PBEsol+DMFT at 600 K run on Ag2GaMnO4 (C2/m, no. 12), double counting: following, kelvin: 600 finished: relative spectral weight of the magnetic ions at the poorer edge of that gap = 47 %
PBEsol+DMFT at 600 K run on Li3Ni2AlO6 (C2/m), double counting: following, kelvin: 600 finished: relative spectral weight of the magnetic ions at the poorer edge of that gap = 46 %
PBEsol+DMFT at 600 K run on Cl4CoCs (I41/a, no. 88), double counting: following, kelvin: 600 finished: relative spectral weight of the magnetic ions at the poorer edge of that gap = 83 %
PBEsol+DMFT at 600 K run on Cl3Fe2 (Cm, no. 8), double counting: following, kelvin: 600 finished: relative spectral weight of the magnetic ions at the poorer edge of that gap = 0.0 %
PBEsol+DMFT at 600 K run on CdCl2-type CoCl2 (R-3m) finished: relative spectral weight of the magnetic ions at the poorer edge of that gap = 92 %
PBEsol+DMFT at 600 K run on Li2FeO3 (P21/c), double counting: following, kelvin: 600 finished: relative spectral weight of the magnetic ions at the poorer edge of that gap = 46 %
PBEsol+DMFT at 600 K run on AuK3Mn2O4 (P4/mmm, no. 123), double counting: following, kelvin: 600 finished: relative spectral weight of the magnetic ions at the poorer edge of that gap = 0.0 %
PBEsol+DMFT at 600 K run on Hg3MnSe4 (P-43m, no. 215), double counting: following, kelvin: 600 finished: relative spectral weight of the magnetic ions at the poorer edge of that gap = 0.0 %